First-principles data

[r²SCAN shifted to the HSE06 gap] BaCeV2O8 [P-3m1]: refractive index at long wavelengths = 1.93, electronic permittivity = 3.74, refractive index at 589 nm = 2.00, birefringence at long wavelengths = 0.082, birefringence at 589 nm = 0.080, Abbe number = 19
[r²SCAN shifted to the HSE06 gap] monoclinic cobalt indium titanium selenide CoInTiSe3 [P21/m]: refractive index at long wavelengths = 3.72, electronic permittivity = 13.8, refractive index at 589 nm = 3.81, birefringence at long wavelengths = 0.444, birefringence at 589 nm = 0.301, onset of direct absorption at 1 per μm = 1.04 eV
[r²SCAN shifted to the HSE06 gap] rhombohedral Fr3(B12H12)I [R-3m]: refractive index at long wavelengths = 1.78, electronic permittivity = 3.17, refractive index at 589 nm = 1.81, birefringence at long wavelengths = 0.005, birefringence at 589 nm = 0.006, Abbe number = 38
[r²SCAN+rVV10 shifted to the HSE06 gap] tetragonal Li2TlI2Br [P-4m2]: refractive index at long wavelengths = 2.05, electronic permittivity = 4.18, refractive index at 589 nm = 2.13, birefringence at long wavelengths = 0.014, birefringence at 589 nm = 0.020, Abbe number = 17
[r²SCAN+rVV10 shifted to the HSE06 gap] C26H22N4O10Zn2 [P-1]: refractive index at long wavelengths = 1.75, electronic permittivity = 3.06, refractive index at 589 nm = 1.79, birefringence at long wavelengths = 0.268, birefringence at 589 nm = 0.303, Abbe number = 21
[r²SCAN shifted to the HSE06 gap] orthorhombic calcium palladium oxide CaPd3O6 [Cmmm]: refractive index at long wavelengths = 3.22, electronic permittivity = 10.4, refractive index at 589 nm = 3.91, birefringence at long wavelengths = 0.243, birefringence at 589 nm = 0.116, onset of direct absorption at 1 per μm = 1.51 eV
[r²SCAN+rVV10 shifted to the HSE06 gap] orthorhombic Cu2P8Se3I2 [Pbcm]: refractive index at long wavelengths = 2.63, electronic permittivity = 6.94, refractive index at 589 nm = 2.91, birefringence at long wavelengths = 0.087, birefringence at 589 nm = 0.141, onset of direct absorption at 1 per μm = 2.35 eV
[r²SCAN+rVV10 shifted to the HSE06 gap] monoclinic lanthanum gallium telluride LaGaTe2 [P21/m]: refractive index at long wavelengths = 3.63, electronic permittivity = 13.2, refractive index at 589 nm = 4.50, birefringence at long wavelengths = 0.265, birefringence at 589 nm = 0.650, onset of direct absorption at 1 per μm = 1.57 eV
[r²SCAN shifted to the HSE06 gap] monoclinic rubidium uranium molybdenum oxide Rb6UMo4O18 [C2/c]: refractive index at long wavelengths = 1.76, electronic permittivity = 3.11, refractive index at 589 nm = 1.79, birefringence at long wavelengths = 0.019, birefringence at 589 nm = 0.019, Abbe number = 38
[r²SCAN shifted to the HSE06 gap] monoclinic calcium bismuth fluoride CaBi2F8 [C2/m]: refractive index at long wavelengths = 1.74, electronic permittivity = 3.03, refractive index at 589 nm = 1.77, birefringence at long wavelengths = 0.044, birefringence at 589 nm = 0.044, Abbe number = 44
[r²SCAN+rVV10 shifted to the HSE06 gap] trigonal cesium rubidium chloride CsRb2Cl3 [P-3m1]: refractive index at long wavelengths = 1.56, electronic permittivity = 2.43, refractive index at 589 nm = 1.57, birefringence at long wavelengths = 0.001, birefringence at 589 nm = 0.001, Abbe number = 50
[r²SCAN shifted to the HSE06 gap + SOC] orthorhombic silver bismuth indium selenide AgBi2InSe5 [Cmc21]: refractive index at long wavelengths = 3.48, electronic permittivity = 12.1, refractive index at 589 nm = 4.63, birefringence at long wavelengths = 0.287, birefringence at 589 nm = 0.425, onset of direct absorption at 1 per μm = 1.32 eV